Simulation summary

At the PBEsol level, TiGeSi2N4O2 in P1 (uniaxial strain ε = +2% along [010]) shows a volume per atom of 14 Å3/atom.